First-principles data

When a Zn atom (bonded to 4 O; 3.54 Å from the defect) at an O vacancy (charge 0; the missing O was bonded to 2 In and 1 Zn; nearest metals In at 1.7 Å, Zn at 1.7 Å, In at 1.8 Å, Zn at 3.4 Å and Zn at 3.5 Å) in amorphous In-Zn oxide (In:Zn = 1:1) is calculated with DFT (r2SCAN) (remark: not checked against measurements; a learned potential made the glass; with the core hole its sign may differ), the ΔE_B(Zn 1s, initial state) with respect to the pristine-film Zn average is -0.20 eV and the Zn 1s binding energy shift without final-state effects, relative to the same atom in the absence of the defect is -0.01 eV.
When a Zn atom (bonded to 4 O; 2.67 Å from the defect) at interstitial H (charge -1; as H on metal; nearest metals In at 2.0 Å, In at 2.1 Å, Zn at 2.4 Å, Zn at 2.6 Å and Zn at 2.7 Å) in indium zinc oxide (amorphous, 1 In per 3 Zn) is calculated with DFT (r2SCAN) (remark: not checked against measurements; a learned potential made the glass; usually not the lowest form at this charge; without the cell's charged background, about 0.2 eV higher per unit of positive charge; with the core hole its sign may differ), the ΔE_B(Zn 1s, initial state) with respect to the pristine-film Zn average is 0.05 eV and the Zn 1s binding energy shift without final-state effects, relative to the same atom in the absence of the defect is -0.13 eV.